First-principles data

We ran MACE-MPA-0 (machine-learned potential) on Mg3BeAs2O [P4/mmm] and found that its minimum optical phonon frequency ω_min at the Γ point (imaginary modes negative) is -251.4 cm^-1.
When orthorhombic V2TaSn [Cmcm] (under biaxial strain of -1.5% in the (001) plane) is calculated with r2SCAN, the maximum first-shell Ta–neighbour separation r_max is 3.342 angstrom and the ε⊥ (normal to the (001) plane) is 1.122 %.
We ran HSE06 on rhombohedral Ta2W3Ti2 [R-3m] and found that its calculated energy gap is 0.00 eV.
We ran SevenNet-l3i5 (machine-learned potential) on rhombohedral Li3LuBr6 [R3] and found that its volume is 26.3 Å³ per atom.
We ran LDA on tetragonal Ag4SnSb [P4/mmm] (under biaxial strain of +1.5% in the (110) plane) and found that its near-Fermi-level density of states (DOS, window half-width ≈ 0.2 eV) is 0.330 states/eV per atom and its mean in-plane normal stress in the tension-positive convention is 2.221 GPa.
We ran SevenNet-l3i5 (machine-learned potential) on cubic PdSnTe [F-43m] (remark: without LO-TO splitting) and found that its highest phonon wavenumber at q = 0 (without LO–TO splitting) is 94 cm^-1.
When ZrPt4Sn [F-43m] is calculated with LDA+SOC, the near-Fermi-level density of states (DOS, window half-width ≈ 0.2 eV) is 0.565 states/eV per atom.
When hexagonal BaGe2Sn3 [P6/mmm] is calculated with r2SCAN+SOC, the volume is 28.4 Å³ per atom.
When tetragonal HfTaGa [P4/nmm] is calculated with PBEsol, the minimum optical phonon frequency ω_min at the Γ point (imaginary modes negative) is 82.57 cm^-1.
We ran r2SCAN on tetragonal Mg2ScAl [P4/mmm] (remark: without LO-TO splitting) and found that its highest phonon wavenumber at q = 0 (without LO–TO splitting) is 295 cm^-1.
We ran GW (G0W0 from r2SCAN) on rhombohedral NaAg2BiBr6 [R3] and found that its calculated energy gap is 3.88 eV.
When tetragonal InAuCu2Sn8 [I4/mmm] is calculated with MACE-MPA-0 (machine-learned potential) (remark: without LO-TO splitting), the highest phonon wavenumber at q = 0 (without LO–TO splitting) is 130 cm^-1.